[PET-OMat-S (machine-learned potential)] CuCoRu₂Ti₄ (space group #38) (remark: without LO-TO splitting): highest zone-center phonon = 329 cm⁻¹
[LC-ωPBE] Zn4AlGaO7 (space group P63/mmc), +1.5% biaxial strain in the (0001) plane: computed smallest direct gap = 8.753 eV
[DFT (r2SCAN)] ordered Ta₀.₅Nb₀.₅C (space group #156), constrained to the TaNbN₂ lattice: density of states within about 0.2 eV of the Fermi level = 0.603 states/eV per atom
[HSE06@PBE] ordered AlSe₀.₅S₀.₅, sheet, constrained to the Ga₂SeS lattice (remark: doubtful): ionization energy = 6.4 eV
[DFT (LDA)] zinc monoselenide (space group #136), +1.5% equibiaxial strain in (100): hole mass (harmonic mean over directions) = 0.350 m_e; vs experimental value: unstrained ZnSe (F-43m): hole mass = 0.6 m_e (density-of-states)
[mBEEF] FeRu₂V₅ (space group #139): density of states within about 0.2 eV of the Fermi level = 0.713 states/eV per atom
[DFT (PBEsol)] Cu₃Cr (space group #59), (001) biaxial strain, ε∥ = +2%, ε⊥ = 0: mean distance to the nearest neighbour = 2.541 Å, shortest distance from Cu to its first shell of neighbours = 2.531 Å, longest distance from Cu to its first shell of neighbours = 2.695 Å
[DFT (r2SCAN)] Sn₃Cd₂O₈ (space group #12): volume = 14 Å³ per atom
[DFT (PBEsol)] CdMgGe₂As₄ (space group #1): volume = 25 Å³ per atom
[DFT (LDA)] Al₅ZrC₄ (space group #156): volume = 12 Å³ per atom
[HSE06+D3] C₅H₅FIN (space group #11): computed band gap = 3.1 eV
[DFT (PBEsol)] Au₃MnTi₄ (space group #123): formation energy = -0.4 eV per atom
[PET-OMat-S (machine-learned potential)] CdAl4SbAs3Se (space group Pm): volume = 26 Å³ per atom
[hybrid DFT (HSE06)] Sr2MoO5 (space group I4mm) (remark: doubtful): hole mass (harmonic mean over directions) = 3.822 m_e
[HSE06+D3] SnGe₂SSe₅ (space group #8), +1.6% equibiaxial strain in (001): computed band gap = 1.0 eV
[RPA@r2SCAN] ruthenium dinitride (space group #58): formation energy = 0.5 eV per atom
[DFT (r2SCAN)] FrCsMnF5 (space group Pmmm), on the lattice of FrRbMnF5: shear modulus (Hill average) = 15.69 GPa, Young's modulus (Hill average) = 40.49 GPa, largest spin moment on one atom = 3.404 μB, Poisson's ratio (Hill average) = 0.290, longitudinal speed of sound in a polycrystal = 3.242 km/s, transverse speed of sound in a polycrystal = 1.762 km/s
[MACE-MPA-0+D3(BJ) (machine-learned potential)] HfTiNi2Si2 (space group R3m), -1% biaxial strain in the (0001) plane: volume = 15 Å³ per atom
[DFT (PBEsol)] Pb3SnSeTe2S (space group Pmm2), +1.6% biaxial strain in the (001) plane: energy relative to the unstrained cell = 4.099 meV/atom, mean in-plane stress, positive in tension = 1.381 GPa
[DFT (r2SCAN)] WCoNi2Ge2 (space group P4mm): density = 10.69 g/cm³, mean distance to the nearest neighbour = 2.395 Å, lattice constant a = 3.565 Å, lattice constant c = 6.177 Å, mean distance from the Co site to its 13 nearest neighbours = 2.803 Å
[DFT (LDA)] HgCu₂GeTe₄ (space group #5) (remark: doubtful: it includes the strain energy of another functional's geometry): energy relative to the I-42m order = 10.32 meV/atom
[AM05] Nb₃TiC₂P₂ (space group #156): density of states within about 0.2 eV of the Fermi level = 0.274 states/eV per atom
[AK13] Zn₃STe₂ (space group #156), [1-100] axis strained uniaxially by +1%: hole mass (harmonic mean over directions) = 0.431 m_e
[DFT (r2SCAN)] Co₄FeRe₃ (space group #139) (remark: doubtful): volume = 12 Å³ per atom